Calculated properties

Calculations on interstitial H (charge 0; as H on metal; nearest metals Zn at 1.8 Å, Zn at 1.8 Å, Zn at 2.5 Å, Zn at 2.6 Å and Ga at 2.8 Å) in amorphous InGaZnO4 of low density (5.53 g/cm³) with HSE (remark: not checked against measurements; a learned potential made the glass; the structure isn't a minimum in HSE06) yield an energy relative to the mean of the two neighbouring charge states (positive if this form is never stable, counting only the hydride at -1) of 2.42 eV.